Computed values

optB86b-vdW predicts that a bilayer of WSiGeN4 (N-Si-N-W-N-Ge-N from the bottom) on WSi2N4 midway between AbBcBbA BaAcAaB and AbBcBbA CbBaBbC stacking (sites lettered from the bottom, anions in capitals, strained to a common lattice) (remark: not checked against measurements) has an energy relative to AbBcBbA BaAcAaB stacking of 35.82 meV per unit cell, an interlayer spacing between the facing atomic planes of 3.085 Å and an electrostatic potential step (vacuum above minus below) of -541.8 mV.

rev-vdW-DF2 gives a bilayer of MoSiGeN4 (N-Si-N-Mo-N-Ge-N from the bottom) on MoSi2N4 midway between AbBcBbA BaAcAaB and AbBcBbA CbBaBbC stacking (sites lettered from the bottom, anions in capitals, strained to a common lattice) (remark: not checked against measurements) an energy relative to AbBcBbA BaAcAaB stacking of 34.79 meV per unit cell, an interlayer spacing between the facing atomic planes of 3.087 Å and an electrostatic potential step (vacuum above minus below) of -572.8 mV.